Computed values

formula, system, method, result
first transition state in the aqueous oxidation of the Si-B bond of SiH2(OH)-BH3⁻ (a cluster model of boron-doped silicon) by H2SO5, "3 further explicit waters, etchant at 1 mol/L, its parts already together, multistep oxidation; at this point: H transfer", ωB97M-V/SMD//B3LYP-D4, Wiberg bond index of the Si–B bond to the leaving group 1; net atomic charge of the silicon centre from intrinsic atomic orbitals 0.97 e; IAO charge on the leaving B -0.58 e
transition state in the aqueous oxidation of the Si-B bond of SiH2(OH)-BH3⁻ (a cluster model of boron-doped silicon) by peracetic acid with HF, "3 further explicit waters, etchant at 1 mol/L, its parts already together, one-step oxidation; at this point: Si-O forms, B-O forms, Si-B breaks and O-O breaks", ωB97M-V/SMD//B3LYP-D4, Wiberg bond index of the Si–B bond to the leaving group 0.89; net atomic charge of the silicon centre from intrinsic atomic orbitals 0.97 e; IAO charge on the leaving B -0.71 e; bond order (Wiberg) of the nascent Si–O bond 0.16